[r²SCAN+rVV10] Sn2GaNiO6 (space group R3): net moment = 0.16 μB/atom
[DFT (LDA)] CoAuAgSn2 (space group P3m1), (11-20) surface, 8.7 Å film: net moment = 0.07 μB/atom
[PBEsol+SOC] LaRuFeSi2 (space group I-4m2), (100) surface, 4.1 Å film: net moment = 0.27 μB/atom
[DFT (PBEsol)] PrPd2Si2 (space group I4/mmm) (remark: not the ground state): net moment = 0.41 μB/atom
[DFT (PBEsol)] Cu3AgPd2, slab model of the (101) surface, approximately 8 Å thick, {310} in cubic notation, with nickel replacing the outermost copper: net moment = 0.10 μB/atom
[DFT (PBEsol)] Co5Fe3 (space group P3m1): net moment = 1.09 μB/atom
[DFT (r2SCAN)] CrCsTe2 (space group C2/m): net moment = 0.75 μB/atom
[hybrid DFT (HSE06)] IrBa3O6, slab model of the (010) surface, roughly 12 angstroms thick, using the ordered phase's crystallographic axes, outermost oxygen atoms replaced by selenium: net moment = 0.20 μB/atom
[DFT (r2SCAN)] FeIr2Ni8 (space group C2/m), (100) surface, 12.3 Å film: net moment = 1.02 μB/atom
[WC] nickel(II) stannate (NiSnO3) (space group R-3), (10-11) slab, d_slab = 8.6 Å: net moment = 0.40 μB/atom
[DFT (LDA)] VZrS2Se2 (space group P2/m), 2D form, 1 monolayer: net moment = 0.16 μB/atom
[DFT (r2SCAN)] IrCo4Pt (space group P-3m1), (10-10) surface, 4.5 Å film: net moment = 1.51 μB/atom
[BEEF-vdW] Ni2CoRu3(010) slab (space group Cm), d_slab = 3.9 Å: net moment = 0.48 μB/atom
[DFT (r2SCAN)] CsCeS2 (space group R-3m): net moment = 0.25 μB/atom
[DFT (PBEsol)] rock-salt cerium monoantimonide(110) slab, d_slab = 6.6 Å: net moment = 0.47 μB/atom
[DFT (PBEsol)] Pt3V, slab model of the (001) surface, ~9 Å thick ({0001} of the parent hexagonal lattice): net moment = 0.09 μB/atom
[DFT (r2SCAN)] Cu4YLaO8 (space group I-4): net moment = 0.14 μB/atom
[HISS] cupric molybdate (CuMoO4) (space group Cmcm), (110) slab, d_slab = 14.4 Å: net moment = 0.28 μB/atom
[HISS] La3UAs4 (space group Pm-3m) (remark: doubtful: the cells may be in different spin or electronic states, so their differences needn't come from the stated change): net moment = 0.37 μB/atom
[DFT (r2SCAN)] Fe5Si3 (space group Cmmm): net moment = 0.51 μB/atom; vs expt.: Fe5Si3 (D8_8 (Mn5Si3 type), P63/mcm): saturation moment per atom = 0.606 μB (0 K)
[DFT (LDA)] CrCa3N3 (space group Cmcm): net moment = 0.11 μB/atom
[DFT (LDA)] TiRb2F5(010) slab (space group Immm), d_slab = 9.5 Å: net moment = 0.12 μB/atom
[rVV10] Pt2MnSe6 (space group C2/m), 2D form, 1 monolayer: net moment = 0.33 μB/atom
[DFT (PBEsol)] TiTl2LiCl6(10-10) slab (space group P-3m1), d_slab = 17.8 Å: net moment = 0.10 μB/atom
[DFT (r2SCAN)] Rh2CoAl, (11-20) film, about 8 Å thick, with Ni for the outermost Al: net moment = 0.86 μB/atom
[r²SCAN-L] MgY2CoO6 (space group R-3): net moment = 0.10 μB/atom
[DFT (PBEsol)] AgDyTe2(100) slab (space group P-421m), d_slab = 3.5 Å: net moment = 1.21 μB/atom
[DFT (r2SCAN)] Cr2TiO6 (space group P-31m): net moment = 0.44 μB/atom
[hybrid DFT (HSE06)] ordered PuSb0.75P0.25 (space group Pm-3m): net moment = 2.50 μB/atom
[DFT (r2SCAN)] Al4CoRh2Ir(10-10) slab (space group R-3m), d_slab = 4.8 Å: net moment = 0.18 μB/atom
[DFT (PBEsol)] Co2PtPd (space group P4/mmm), (110) surface, 5.6 Å film: net moment = 1.22 μB/atom
[DFT (PBEsol)] Sc2V3O8 (space group C2/m), (100) surface, 9.9 Å film: net moment = 0.38 μB/atom